We ran HSE06 on r2SCAN geometries on calcium fluoride (CaF₂) in No. 225 (C1 (fluorite) structure, fully relaxed tensile deformation in the [110] direction) (remark: the same calculation in r2SCAN missed its lab check; in r2SCAN an instability sets in before the peak) and found that its ideal tensile strength estimated at the r2SCAN peak strain is 11.1 GPa.
When Cu at the (101̄2)[12̄10] symmetric tilt grain boundary of hcp Ru (Ru substitutional site, 1.9 Å off the boundary plane, 1 solute/0.69 nm²) is calculated with DFT-r2SCAN (remark: this method missed its lab check), the E_seg relative to a substitutional site in bulk Ru (negative if bound) is -0.27 eV.
When the reaction H2Se(g) → SeH* + H* (dissociative adsorption) at neighbouring atoms of two dimers in one row (bare Si and bare Si) on clean Si(001)-2×1 (2.36 nm² cell) is calculated with RPBE//r2SCAN+rVV10 (remark: not checked against measurements; a state with two lone dangling bonds may have a lower, spin-polarized form), the reaction energy relative to the separated reactants is -1.82 eV.
We ran PBEsol + Boltzmann transport on β-Pd₃Mg in No. 221 (remark: the same calculation in r2SCAN missed its lab check) and found that its intrinsic (phonon-limited) resistivity ρ at 295 K is 9.00 μΩ-cm, its intrinsic (phonon-limited) resistivity ρ at 373 K is 11.5 μΩ-cm and its intrinsic (phonon-limited) resistivity ρ at 673 K is 20.4 μΩ-cm.